First-principles data

BN in F-43m, C on N's site next to a vacancy of B
functional: HSE06
remark: C_N–v_B can rearrange into a lower defect
(0/1−) defect level above the top of the valence band: 2.07 eV
(0/1−) defect level below the bottom of the conduction band: 3.72 eV
(1−/2−) defect level above the top of the valence band: 2.69 eV
(1−/2−) defect level below the bottom of the conduction band: 3.11 eV

beta-gallium sesquioxide, complex of a S-on-O substitution and a Hf-on-Ga substitution
functional: PBE0
(3+/1+) defect level above the top of the valence band: 1.68 eV

4H-stannic sulfide, Fe-on-Sn substitution
functional: HSE06
(1+/0) defect level above the top of the valence band: 0.21 eV
(1+/0) defect level below the bottom of the conduction band: 1.94 eV
(0/1−) defect level above the top of the valence band: 1.43 eV
(0/1−) defect level below the bottom of the conduction band: 0.72 eV

Tl₂SiS₃ in P1̄, antisite S on the Si sublattice
functional: r2SCAN+rVV10 with HSE06 band edges
(1−/2−) defect level above the top of the valence band: 1.54 eV
(1−/2−) defect level below the bottom of the conduction band: 1.10 eV
(2−/4−) defect level above the top of the valence band: 1.88 eV
(2−/4−) defect level below the bottom of the conduction band: 0.76 eV

Sr₃B₂S₆ in C2/c, N-on-S substitution, crystallographic site 8f, atomic coordinates (0.07, 0.2, 0.93)
functional: HSE06
(1+/0) defect level above the top of the valence band: 1.05 eV
(1+/0) defect level below the bottom of the conduction band: 2.25 eV
(0/1−) defect level above the top of the valence band: 1.28 eV
(0/1−) defect level below the bottom of the conduction band: 2.02 eV

Ag₅(PO₄)Se in P4/nmm, F-on-O substitution
functional: r2SCAN with HSE06 band edges
(1+/0) defect level above the top of the valence band: 1.33 eV
(1+/0) defect level below the bottom of the conduction band: 0.02 eV

BaAsSe₃ in P2₁/c, Sb-on-Se substitution, Wyckoff position 4e at (0.36, 0.5, 0.27)
functional: HSE06
(3+/2+) defect level above the top of the valence band: 0.57 eV
(3+/2+) defect level below the bottom of the conduction band: 1.85 eV
(0/1−) defect level above the top of the valence band: 1.26 eV
(0/1−) defect level below the bottom of the conduction band: 1.16 eV

MgZnS2 in P-4m2, Li on Zn's site
functional: r2SCAN with HSE06 band edges
remark: further charges may be stable
(0/1−) defect level above the top of the valence band: 0.83 eV
(0/1−) defect level below the bottom of the conduction band: 2.97 eV